DFT results

Formula	Space group	System	Functional	Remark	Electron affinity [eV]
In2Ga4Te5Se	-	isolated sheet	LDA	doubtful	3.9
SrZrSe3(010) slab	Pnma	5.9 Å film	r2SCAN	-	4.3